Simulation summary

- orthorhombic NbSn (No. 63): DFT-PBEsol electronic DOS in a window of about ±0.4 eV centered on the Fermi energy 0.566 states/eV per atom